post-perovskite CaPtO3 (100) surface, terminated by CaPtO3 over CaPtO3, from the bulk band edges
functional: HSE
EA: 2.00 eV